Computed values

bilayer of PtSSe (Se-Pt-S from the bottom) on GaS midway between AbbA BcA and AbbA CaB stacking, sites lettered from the bottom, anions in capitals, strained to a common lattice
functional: r²SCAN+rVV10
remark: not checked against measurements
stacking energy ΔE referenced to AbbA BcA: 11.48 meV per unit cell
distance from the top atomic plane of the lower layer to the bottom atomic plane of the upper layer: 3.318 Å
electrostatic potential offset between vacuum plateaus (top minus bottom): -819.4 mV